## BaSrGa2Se5 (space group P21/c)
r2SCAN results
volume: 28.6 Å³/atom

## CFe2SiTb (space group C2/c, #15)
r2SCAN results
volume: 13.9 Å³/atom

## Fe2HfSe4 (space group P-1, #2)
r2SCAN+rVV10 results
volume: 23.0 Å³/atom

## N2O7Pt (space group P42/m, #84), nonmagnetic calculation
r2SCAN+rVV10 results
volume: 13.7 Å³/atom

## arsenic pentachloride (AsCl5) (space group P4/nmm, #129)
r2SCAN+rVV10 results
volume: 28.9 Å³/atom

## ScZr3N5 (space group Cm), no spin
r2SCAN results
volume: 13.2 Å³/atom

## AgLa2Nb (space group P4/nmm, #129)
r2SCAN results
volume: 28.4 Å³/atom

## LaZnO2 (space group C2/m)
r2SCAN results
volume: 18.4 Å³/atom

## full-Heusler AlFe2Ta (space group Fm-3m, #225)
r2SCAN results
volume: 12.6 Å³/atom

## CuLiN4P2 (space group I-4, #82)
r2SCAN results
volume: 9.4 Å³/atom

## tribarium tungstate (Ba3WO6) (space group P21/c, #14)
r2SCAN results
volume: 17.0 Å³/atom

## AlMn6W (space group Pmmm, #47)
r2SCAN results
volume: 14.5 Å³/atom